Calculated properties

According to DFT (PBEsol), the band of the symmetric C-H stretch of CH3 bonded to Si (3 modes per cell) at the reacting site before the step O-SiMe3* + ZrCp(NMe2)3 → O-Zr(C5H5)(NMe2)2* + SiMe3(NMe2) (earlier: SiMe3(NMe2) binds at O-H and loses NMe2 as HNMe2) on (101)-oriented alpha-cristobalite SiO2 with 4.9 Q3 Si-OH surface sites per nm² (1.6 nm² supercell) (remark: such values missed their lab check in r2SCAN+rVV10) has a harmonic wavenumber (intensity-weighted mean) of 2945 cm-1.